3C-silicon carbide (F-43m, no. 216), complex formed by interstitial hydrogen and a vacant carbon site (H_i–Va_C), ground-state configuration in each charge state by HSE06 (remark: a charge isn't stable at this strain; not checked against measurements) → change in formation energy at -2% biaxial strain in the (001) plane in the most favourable orientation (charge 0) -300 meV, change in formation energy at +2% biaxial strain in the (001) plane in the most favourable orientation (charge 0) -225 meV
beta-silicon nitride, vanadium-on-silicon substitution, total magnetic moment 1 μB for q = 0 and 2 μB for q = -1 by HISS (remark: such values missed their lab check) → vertical emission energy if radiative (electron capture at charge 0) 2.93 eV, vertical photoionization energy (electron release from charge -1) 4.69 eV, vertical emission energy if radiative (hole capture at charge -1) 1.93 eV, vertical photoionization energy (hole release from charge 0) 3.69 eV
clean W(110) vs. a-Si3N4, σ(NH2) = 4.3 nm⁻², σ(NH) = 4.3 nm⁻², initial uptake of tetraisopropoxohafnium after the inhibitor acetic acid (100 Pa; a layer with a one-molecule gap in each cell wherever it stays), precursor supplied at 10 Pa by transition-state theory on rev-vdW-DF2//r²SCAN+rVV10 (no better than guessing on published processes) (remark: this method missed its lab check on sticking probabilities; first steps on ideal surfaces, not a film's selectivity; one patch of a glass that a learned potential made; the slab has a lower form; this approach missed its lab check on selectivity; uptake on W(110) is rough) → log10 of the uptake rate on W(110) over that on Si3N4 (150 °C) -21.7, log10 of the uptake rate on W(110) over that on Si3N4 (250 °C) -17.6, log10 of the uptake rate on W(110) over that on Si3N4 (350 °C) -14.8
gas-phase dissociative electron attachment e⁻ + MeCH=NH → CH2CHNH + H⁻, parent molecule: ethanimine by CCSD(T)//ωB97X-D3(BJ) (remark: not checked against measurements) → thermochemical threshold energy at 0 K 3.19 eV
interstitial H in amorphous In-Ga-Zn oxide (In:Ga:Zn = 3:1:1), 168-atom sample no. 8 by HSE06 (relaxed in HSE06) (remark: a learned potential made the glass; not checked against measurements; the RPA puts such levels lower in energy) → transition level below conduction band (+1/-1, between each charge's most stable site, counting only the hydride at -1) -1.26 eV, transition level below conduction band (+1/-1, between each charge's most stable site) -0.86 eV
the aqueous cleavage of the Si-Si bond of Si(OH)3-SiH3 (a cluster model of silicon) by HF2⁻, 6 further explicit waters, etchant at 1 mol/L, associative path by LC-ωPBE-D3(BJ)/SMD//B3LYP-D4 (remark: this method missed its lab check) → Gibbs energy of the reactant complex relative to the separated reactants (25 °C) 13.5 kJ/mol, Gibbs energy of the first transition state relative to the separated reactants (Si-F forms, 25 °C) 58.3 kJ/mol, Gibbs energy of the intermediate relative to the separated reactants (adduct, 25 °C) 45.0 kJ/mol, Gibbs energy of the second transition state relative to the separated reactants (Si-Si breaks and 2 H transfers, 25 °C) 80.6 kJ/mol, Gibbs energy of the product complex relative to the separated reactants (25 °C) -94.1 kJ/mol
reaction 2 Ru(dmbd)(CO)3(g) + 3 SiH4(g) → Ru2Si3(s) + 6 C2H2(g) + 6 CO(g) + 10 H2(g), dmbd: 2,3-dimethylbutadiene by optB88-vdW//rev-vdW-DF2 (remark: this method missed its lab check, putting depositions too far uphill) → electronic reaction energy 17.52 eV, reaction free energy with each gas at 1 bar (200 °C) 4.51 eV, reaction free energy with each gas at 1 bar (300 °C) 2.19 eV, reaction free energy with each gas at 1 bar (400 °C) -0.14 eV
SiO2(101) (α-cristobalite, 4.9 single silanols/nm²), band of the Si-C stretch of CH3 bonded to Si (mixed with the skeletal bend at Si bonded to C, two N and O; one mode per cell) at the reacting site after the step O-H* + SiMe2(NMe2)2 → O-SiMe(NMe2)2* + CH4, in-plane cell area of 1.6 nm² by PBEsol (remark: such values missed their lab check in r2SCAN+rVV10; the product may have lower forms) → harmonic wavenumber 750 cm-1
Sc_Al–O_N complex at the 180° domain wall lying in the (10-10) plane of wurtzite AlN, IDB*, zigzag orientation, q = +1, defect components at r_1 = (0.333, 0.667, 0) and r_2 = (-0.333, 0.333, 0) (non-polar parent cell), wall cross-section 185 Å² per defect by HSE06 on r²SCAN+rVV10 geometries (remark: not checked against measurements; uncorrected for its images' field, which can attract the wall) → binding energy to the wall (positive if they attract) 0.229 eV, size of its energy difference between the two domains 0.000 eV
alpha-molybdenum disilicide, beryllium-on-molybdenum substitution (Be_Mo) by PBEsol (remark: not checked against measurements) → change in formation energy at a hydrostatic volume change of -1.5% -21 meV, change in formation energy at a hydrostatic volume change of +1.5% 11 meV, change in formation energy at -2% biaxial strain in the (001) plane -21 meV, change in formation energy at +2% biaxial strain in the (001) plane -130 meV, change in formation energy at -1% strain under uniaxial stress along [100] -4 meV, change in formation energy at +1% strain under uniaxial stress along [100] -23 meV
freestanding (011)-oriented HfO2 thin film 8 cation layers thick, cut from the ferroelectric orthorhombic Pca2_1 phase, bulk P along [001], HF surface density of 3 per 37 Å² on each of the two faces by one-shot HSE06 on r²SCAN+rVV10 orbitals and geometries (remark: not checked against measurements) → energy of the crystal that it was cut from relative to the bulk monoclinic (P21/c) phase 71.9 meV per cation
a Si dangling bond (backed by one Ge, one O and one Si) near the interface of HfO2/SiO2 on Si0.5Ge0.5(001) strained to Si, 0.7 Å into the Si0.5Ge0.5 from interface 1, the upper (001) face of Si0.5Ge0.5 against SiO2, total charge 0, reaction: Si• + H2 → Si-H + H by LC-ωPBE + transition-state theory with a kT/h prefactor (remark: one path at one site in one model; the released atom ends up bonded, not free; the same calculation in HSE06 missed its lab check) → log10 of the zero-point-corrected forward rate per second (at 125 °C) -1.0, log10 of the zero-point-corrected forward rate per second (at 400 °C) 4.9, log10 of the zero-point-corrected reverse rate per second (at 125 °C) 1.8, log10 of the zero-point-corrected reverse rate per second (at 400 °C) 6.6
aqueous wet-etch step in which water, with help from H3PO4, breaks the Si-O bond of the low-k OSG model Si(CH3)(OH)2-OSiH3, extra explicit waters: 3, etchant: 1 M, mechanism: direct (no adduct), path: alternative to the lowest found by PBE0-D3(BJ)/SMD//B3LYP-D4 (remark: this method missed its lab check) → Gibbs energy barrier at 25 °C (largest rise from the reactants or any minimum reached first) 99.6 kJ/mol
CH2CC(O)CHCCC* + O* → CHCC(O)CHCCC* + OH* step on the (211) surface of Ir by optB88-vdW//rev-vdW-DF2 (remark: the same calculation in rev-vdW-DF2 missed its lab check; a much lower path may exist) → activation barrier from the separately adsorbed reactants 2.38 eV
hexagonal HfOsSi (P-62m, no. 189), r2SCAN lattice parameters and atomic positions by PBEsol + Boltzmann transport with a constant relaxation time (remark: the same calculation in r2SCAN missed its lab check on Hall coefficients for a constant mean free path; a component's sign depends on the scattering that is assumed; so anisotropic that a polycrystal's value can lie far from the mean) → ordinary weak-field Hall coefficient at 295 K (negative if electron-like) (field along a) -0.106 ×10⁻¹⁰ m³/C, ordinary weak-field Hall coefficient at 295 K (negative if electron-like) (field along c) -13.0 ×10⁻¹⁰ m³/C, ordinary weak-field Hall coefficient at 295 K (negative if electron-like) (averaged over directions) -4.39 ×10⁻¹⁰ m³/C
clean TiN(100), reaction Ru(EtCp)2 → C14H17Ru* + H* (by C-H scission, with the H going to the surface's N; Ru(EtCp)2 = bis(ethylcyclopentadienyl)ruthenium), surface cell area 1.16 nm², p = 10 Pa by transition-state theory on r²SCAN+rVV10 (remark: this method missed its lab check on sticking probabilities; crowded by its periodic images; its electronic state is in doubt; with estimated vibrations) → log10 of the prefactor of the reaction from the adsorbed state in s⁻¹ (250 °C) 13.2, log10 of the rate constant of the reaction from the adsorbed state in s⁻¹ (250 °C) 5.4
the fcc Cu(111) / 15 atomic planes of Ta-terminated rock-salt TaN(111) / fcc Cu(111) junction, listed from the bottom up, matched at 13:9:13 surface cells, strained by up to 1.5%, each crystal's close-packed rows turned from the last one's by 14° then 14°, the two leads twinned by LAK + Landauer transport (remark: the same calculation in r2SCAN missed its lab check on sharp joins of pure metals; an idealized interface) → specific resistance 4.08 fΩ m², mean electron reflection probability 82.0 %, Landauer conductance per area 0.2011 ×10¹⁵ S/m²
gaseous ZnEt(SMe), name: ethyl(methanethiolato)zinc by ωB97M-V without VV10//ωB97X-D3(BJ) (remark: not checked against measurements) → mean static electronic polarizability 13.1 Å³
Pd + Cd system (two neutral atoms in free space), lowest-lying state found, central collision (b = 0), energy in the centre-of-mass frame by scalar-relativistic PBE0 (remark: not checked against measurements) → distance of closest approach (at 1000 eV) 0.705 Å, distance of closest approach (at 3000 eV) 0.508 Å
clean (0001) facet of Ru, reaction Ru(EtCp)(NC4H4) → C11H12NRu* + H* (by C-H scission; Ru(EtCp)(NC4H4) = (ethylcyclopentadienyl)(pyrrolyl)ruthenium), A = 1.01 nm² per cell by r²SCAN+rVV10 (remark: crowded by its periodic images) → C-H distance at the transition state (a bond that the reaction breaks) 1.48 Å, lower bound on the transition state's imaginary frequency 775 cm-1, zero-point correction to the transition-state energy (relative to the separated reactants) -0.27 eV
Mo(110)/amorphous Al2O3/Mo(110) with an excess of 6.2 O atoms nm⁻², O atom (bonded to 1 Al at 1.87 Å and 3 Mo at 2.06 to 2.29 Å; 2.9 Å from the defect's centre; 1.4 Å outside the electrode's outer plane) at interstitial H (1.1 Å outside the electrode's outer plane) in a stack by PBEsol ΔSCF on r²SCAN geometries (remark: atoms' shifts narrowly missed their lab check; one small model of the interface; the stack has a lower, rebuilt form) → core-level O 1s binding-energy shift (relative to the same atom without the defect) -0.06 eV, initial-state part of the O 1s shift (relative to the same atom without the defect) -0.07 eV, final-state (screening) part of the O 1s shift (relative to the same atom without the defect) 0.01 eV
adsorbed AlCl3 on Rh(111) by rev-vdW-DF2 (remark: some starts fell apart, so it may be short-lived) → shortest bond from adsorbate Al to surface Rh 2.44 Å, shortest bond from adsorbate Cl to surface Rh 2.45 Å, longest Al-Cl bond length within the adsorbate 2.26 Å
planar-constrained hexagonal h-GaN with 25% of the cations replaced by Mg and 25% by Si, relaxed lattice parameters and positions (zero stress), one Ga24Mg12Si12N48 SQS, no configurational averaging by PBEsol (remark: not checked against measurements) → lattice constant a 3.327 Å, lattice constant c 4.434 Å
free-standing (0001) film of 6 cation layers cut from layered hexagonal (P63/mmc) GaN, clean slab, indexed to a 3.3 × 3.3 × 4.7 Å bulk cell by r²SCAN+rVV10 (remark: this method missed its lab check) → change from the bulk in the spacing between cation layers 1 and 2 (counted from the surface, mean of both faces) -4.1 %, change from the bulk in the spacing between cation layers 2 and 3 (counted from the surface, mean of both faces) 0.9 %, change from the bulk in the spacing between cation layers 3 and 4 (counted from the surface, mean of both faces) -0.5 %
hexafluorobutadiene adsorbed on fluorinated α-Al2O3(0001), with 15.3 bridging F per nm², coverage 0.73 per nm², intact by rev-vdW-DF2//r²SCAN+rVV10 (remark: not checked against measurements) → adsorption energy (negative if bound) -0.29 eV
H2PO4⁻-assisted reaction Si(OSiH3)F2-OSiH3 + H2O (aq, Si-O cleavage, SiO2 cluster model), plus 3 explicit H2O, etchant conc. 1 M, proceeding associatively by LC-ωPBE-D3(BJ)/SMD//B3LYP-D4 (remark: this method missed its lab check) → Gibbs energy of the reactant complex relative to the separated reactants (25 °C) 22.2 kJ/mol, Gibbs energy of the first transition state relative to the separated reactants (Si-O forms, 25 °C) 42.5 kJ/mol, Gibbs energy of the first intermediate relative to the separated reactants (adduct, 25 °C) 23.2 kJ/mol, Gibbs energy of the second intermediate relative to the separated reactants (adduct, 25 °C) 14.8 kJ/mol, Gibbs energy of the third intermediate relative to the separated reactants (adduct, 25 °C) 34.9 kJ/mol, Gibbs energy of the fourth transition state relative to the separated reactants (Si-O breaks, 25 °C) 41.4 kJ/mol
Mo + Pb system (two neutral atoms in free space), lowest-lying state found, central collision (b = 0), energy in the centre-of-mass frame by scalar-relativistic PBE0 (remark: not checked against measurements; lacks spin-orbit coupling, which matters here) → distance of closest approach (at 1 eV) 2.150 Å, distance of closest approach (at 3 eV) 2.022 Å, distance of closest approach (at 10 eV) 1.809 Å, distance of closest approach (at 30 eV) 1.566 Å, distance of closest approach (at 100 eV) 1.260 Å
OH adsorbed on the (010) surface of NiSi with mixed Ni/Si termination (lattice parameters b < a < c) by rev-vdW-DF2 → net Bader charge on the adsorbate -0.83 e, work function change on adsorption (one adsorbate per 1.16 nm²) 0.08 eV, highest harmonic wavenumber of the adsorbate 3613 cm-1
the reaction CH2CCHC(CH2)OH* → CH2CCHC(CH2)O* + H* on Si-terminated PtSi(011) (axes b < a < c) by rev-vdW-DF2 (remark: this method missed its lab check; the barrier may be too low, as DFT didn't follow the whole path) → activation barrier from the adsorbed reactant 0.47 eV, energy of the transition state relative to the gas-phase reactant -2.54 eV
Sb_Cu in Cu(100) (site depth 3.6 Å) by rev-vdW-DF2 (remark: this method missed its lab check on pure metals) → substitution energy (Sb taken from gaseous SbH3 minus 3/2 H2, Cu returned to solid Cu) -0.84 eV, segregation energy (from the like site 5.4 Å deep, negative if this site is favored) 0.02 eV
otherwise H-covered Ge/Si(001)-(2×1) with 1 ML Ge, reaction SiHCl* → Si* + HCl(g) (elimination from an adsorbed fragment; the group's Cl leaves with one of its own H atoms) bridging neighbouring atoms of two dimers in one row (Ge and Ge), A = 2.36 nm² per surface cell by HSE06-D3(BJ)//r²SCAN+rVV10 with a CCSD(T) cluster correction (remark: not checked against measurements) → activation barrier 2.84 eV, reverse barrier (from the adsorbed products) 0.98 eV
reaction Mo(N(CH3)2)* → Mo* + N(CH3)2* on Mo(110) precovered with 10.7 O per nm², in-plane cell area 1.12 nm² by harmonic transition-state theory on RPBE//rev-vdW-DF2 (remark: the layer has a lower arrangement that the search missed; the barrier may be too high, as the path starts above the reactants' lowest state; the layer rearranges into a higher form than its reference, and a lower one may exist) → log10 of the backward rate constant in s⁻¹ (300 °C, per site at unit coverages) 0.7